Calculated properties

formula  space group  method  Eu²⁺ Stokes shift [eV]  energy separation from the Eu²⁺ 5d level up to the CBM [eV]
Li₄Ca₃Si₂N₆  P1̄  r2SCAN+U ΔSCF  0.28  1.02